First-principles data

- monoclinic Ga2In3Ni4 (C2/m, monoclinic): r²SCAN ħω_p 4.44 eV, v_F,rms 5.53 ×10⁵ m/s, ρ_0λ product 14.8 ×10⁻¹⁶ Ω m², ħω_p,min 3.67 eV, largest principal value of ω_p 5.46 eV, ρ_0λ along the best axis 11.0 ×10⁻¹⁶ Ω m²
- monoclinic In3Ni2Mg2 (C2/m, monoclinic): r²SCAN modulus of elasticity in shear 32.7 GPa, tensile modulus 86.2 GPa, Poisson coefficient 0.32, ρ 6.49 g cm⁻³, inverse volume compressibility 77.8 GPa, A_U 0.70
- rhombohedral RhDySr3O6 (R-3c, rhombohedral): GW (G0W0@r2SCAN) (remark: 4f levels left out) computed minimum direct band gap 4.29 eV, quasiparticle residue at the top of the valence band 0.75, quasiparticle weight at the conduction band minimum 0.77
- trigonal Pt2V4CN (P-3m1, trigonal): r²SCAN hyperbolic bandwidth 0.00 eV, average interband contribution to Im(ε) in the 800–2500 nm range 47
- tetragonal Ga4PtPd3Ca2 (P-4m2, tetragonal): r²SCAN formation enthalpy -0.80 eV/atom
- C28H32CdN2O4P2S4 (P-1): r2SCAN+rVV10 electron density-of-states effective mass 13 m_e, N_c at 300 K 1.2e+21 cm^-3, spacing of the two lowest CBs 0.90 eV, effective hole mass 25 m_e, DOS effective mass m*_DOS (holes) 9.4 m_e, 300 K effective density of valence-band states N_V 7.2e+20 cm^-3
- triclinic C11H8Cl2CuN2O (P-1, triclinic): r2SCAN+rVV10 conduction-band effective mass 10.00 m_e
- Ba2UOsO8 (P-1): r²SCAN electron occupation of the 5d subshell per osmium atom 5.1, osmium 5d band centre (filled states only, valence band top at zero) -5.29 eV, electron occupation of the 2p subshell per oxygen atom 4.8, oxygen 2p band centre (filled states only, valence band top at zero) -3.46 eV
- monoclinic WK2O3S (C2/m, monoclinic): GW (G0W0@r2SCAN) computed minimum direct band gap 6.12 eV, quasiparticle residue at the top of the valence band 0.79, quasiparticle weight at the conduction band minimum 0.82, computed E_gap with SO coupling 6.06 eV, computed min. direct gap (incl. SOC) 6.06 eV
- tetragonal ZnPt5Rh4 (P4/mmm, tetragonal): r²SCAN total DOS at the Fermi energy calculated with SOC 1.24 per eV per atom, cohesive energy including spin-orbit coupling 4.95 eV/atom
- tetragonal Pd9Sc2Te (P4/mmm, tetragonal): r²SCAN modulus of elasticity in shear 53.4 GPa, tensile modulus 144 GPa, Poisson coefficient 0.34, ρ 10.2 g cm⁻³, inverse volume compressibility 154 GPa, A_U 0.33
- Sc6NiGe2 (P-62m): r²SCAN second-order elastic constant C11 137 GPa, second-order elastic constant C12 56.0 GPa, second-order elastic constant C13 74.0 GPa, second-order elastic constant C33 89.6 GPa, second-order elastic constant C44 59.5 GPa
- Ca2MgPt2Ga3 (Cm): r²SCAN second-order elastic constant C44 57.9 GPa, second-order elastic constant C55 25.4 GPa, second-order elastic constant C66 29.1 GPa, second-order elastic constant C15 -3.1 GPa, second-order elastic constant C25 5.1 GPa, second-order elastic constant C35 -0.4 GPa
- triclinic TcKH2Br8 (P-1, triclinic): r2SCAN+rVV10 H–Br nearest-neighbor distance 1.46 Å, Tc–Br nearest-neighbor distance 2.49 Å, K–Br nearest-neighbor distance 3.25 Å
- SrMgPt2Ga4 (Amm2): r²SCAN bulk modulus K 78 GPa
- TlIn3Br8 (C2/m): r2SCAN+SOC r2SCAN band gap with spin-orbit coupling 2.75 eV
- monoclinic NbAcRa2O6 (C2/m, monoclinic): r²SCAN hole effective mass perpendicular to the bc plane 1.1 m_e, hole eff. mass (c direction) 2.1 m_e, hole effective mass along b 3.1 m_e
- trigonal W2GdCsO8 (P-3m1, trigonal): r²SCAN Gd local moment 6.86 Bohr magnetons
- tetragonal InNaPo2 (I4/mcm, tetragonal): r2SCAN shifted to the HSE06 gap+SOC computed optical absorption onset relative to E_g 0.46 eV, direct-transition absorption onset at α = 10 × 10⁴ cm⁻¹ 1.49 eV, α at 589 nm (direct transitions only) 31 per μm, η_max of an ideal 0.5 μm thick solar cell (direct transitions only) 8.0 %
- cubic GaZnRuNi (F-43m, cubic): r²SCAN Ni–Ga nearest-neighbor distance 2.54 Å, Ni–Zn nearest-neighbor distance 2.54 Å, Ru–Zn nearest-neighbor distance 2.54 Å
- cubic LuKFr2I6 (Fm-3m, cubic): r2SCAN+rVV10 energy above the ground-state hull 29 meV/atom, ρ 4.92 g cm⁻³, DFT+SOC formation energy -1.641 eV/atom
- V2Fe2Co (Cmcm): r²SCAN cobalt electric field gradient (V_zz) -1.21 ×10²¹ V/m², asymmetry parameter of the electric field gradient at Co 0.55, magnitude of the Co quadrupole coupling constant 12.3 MHz, maximum cobalt nuclear quadrupole resonance (NQR) frequency 2.55 MHz
- K2MnAuBr6 (I4/m): HSE06 computed bandgap energy 0.92 eV
- monoclinic Mg7P2O16H8 (P2_1/c, monoclinic): r²SCAN bulk modulus K 90 GPa